First-principles data

compound	system	theory	remark	binding energy (positive if bound) relative to interstitial F 6.0 Å into the orthorhombic Hf0.5Zr0.5O2 (Fermi level at the VBM of orthorhombic Hf0.5Zr0.5O2) [eV]	binding energy (positive if bound) relative to interstitial F 6.0 Å into the orthorhombic Hf0.5Zr0.5O2 (Fermi level at mid-gap of orthorhombic Hf0.5Zr0.5O2) [eV]
V_O–F complex near the o-Hf0.5Zr0.5O2(100)/a-Al2O3 interface	z = 0.0 Å into amorphous Al2O3, with z = 0 at interface 1	HSE06 hybrid DFT	one site in one model; a lower structure may be missing; not checked against measurements	3.09	3.09